ωB97X-D3(BJ) gives the transition state of the gas-phase protolysis SiHCl3 + CH3CH2OH → SiHCl2OCH2CH3 + HCl (singlet path) a r(Si–Cl) for the bond being broken of 2.59 Å, a breaking-bond Si-Cl MBO of 0.50, a r(H–O) for the bond being broken of 1.08 Å, a breaking-bond H-O MBO of 0.62, an interatomic distance R(Si-O) of the incipient bond of 1.75 Å and a Mayer bond order (MBO) of the Si–O bond being formed of 0.84.
ωB97X-D3(BJ) gives the formation of CH3Si(CH3)2SiClF2 from SiCl(CH3)3 and SiF2 via gas-phase insertion a separation in the product of the silicon and chlorine atoms whose bond was cleaved of 3.61 Å, a Mayer bond order of the broken Si-Cl bond in the product of 0.02, a Si-Si distance (new bond in the product) of 2.32 Å, a Si-Si Mayer bond order (new bond in the product) of 0.90, an interatomic distance R(Si-Cl) of the newly created bond in the product of 2.05 Å and a Si–Cl Mayer bond order in the product (new bond) of 1.17.
ωB97X-D3(BJ) gives the gas-phase proton-transfer reaction SiHCl(CH3)2 + HCl → SiHCl2CH3 + CH4 a Si-Cl distance (new bond, first product) of 2.05 Å, a Mayer bond order (MBO) of the newly formed Si–Cl bond in the first product of 1.16, a Hirshfeld charge of Si in the first product of 0.36 e, a new H–C bond length in the second product of 1.10 Å and a MBO of the newly formed H–C bond in product 2 of 1.00.
ωB97X-D3(BJ) predicts that the exchange reaction SiH2I2(g) + TiCl4(g) → SiHClI2(g) + TiHCl3(g) has a Si-Cl distance (new bond, first product) of 2.03 Å, a Mayer bond order (MBO) of the newly formed Si–Cl bond in the first product of 1.21, a Hirshfeld charge of Si in the first product of 0.25 e, a new Ti–H bond length in the second product of 1.65 Å, a MBO of the newly formed Ti–H bond in product 2 of 0.97 and a partial atomic charge of titanium in the second product (Hirshfeld method) of 0.44 e.
ωB97X-D3(BJ) gives the gas-phase proton-transfer reaction SiCl3F + HF → SiCl2F2 + HCl a length of the reacting Si–Cl bond in the first reactant of 2.01 Å, a Mayer bond order of the reacting Si-Cl bond in the first reactant of 1.26, a Hirshfeld charge q_Si in reactant 1 of 0.42 e, a H–F interatomic distance for the bond undergoing reaction in the second reactant of 0.93 Å and a Mayer bond order of the reacting H-F bond in the second reactant of 0.97.
ωB97X-D3(BJ) gives the transition state of the gas-phase protolysis SiCl(CH3)3 + PH3 → CH3Si(CH3)2PH2 + HCl (singlet path, step 2 of 2) a Si–Cl distance (bond broken in the reaction) of 3.56 Å, a silicon-chlorine bond order from Mayer analysis for the bond that the reaction breaks of 0.07, a H–P distance (bond broken in the reaction) of 1.46 Å, a hydrogen-phosphorus bond order from Mayer analysis for the bond that the reaction breaks of 0.78, a distance between the Si and P atoms that become bonded in the reaction of 2.29 Å and a Mayer bond order (MBO) of the Si–P bond created during the reaction of 0.83.